Computed values

crystal & case & functional & remark & formation energy (charge 0) [eV] & formation energy (charge -1) [eV] & formation energy (charge -2) [eV] \\
\hline
O$_2$_i molecule in a-In-Ga-Zn-O at an In:Ga:Zn atomic ratio of 1:4:1 & at a site beside a void where it rests at charge 0 as a triplet O2 molecule, with O bonded to Zn at 2.37 Å, and O bonded to Zn at 2.50 Å, Fermi level at the conduction band minimum, against O2 gas & r²SCAN & a learned potential made the glass; not checked against measurements, and a related check on crystals missed; without dispersion; one site in one model & 0.41 & -0.30 & -0.42 \\